{"compound": "low-density a-InGaZnO₄ (ρ = 4.75 g/cm³)", "system": "In atom (with a share of the trapped electrons; neighbours O at 2.07, 2.30 and 2.31 Å; nearest metal In at 2.80 Å; 1.41 Å from the defect) at an O vacancy with one H 3.0 Å away (charge -1; as H on metal; the missing O was bonded to 2 In and 1 Zn; the metals nearest to the vacant site are In at 1.4 Å, In at 2.4 Å, Zn at 2.6 Å, Ga at 3.1 Å and In at 3.7 Å)", "method": "LAK on r2SCAN geometries", "remark": "such values missed their lab check, which had only other elements; a learned potential made the glass; metals trap two of the electrons, and in HSE06 such forms are almost never as stable as charge +1", "¹¹⁵In quadrupole coupling C_Q (eQV_zz/h) [MHz]": -408, "EFG asymmetry parameter η": 0.17}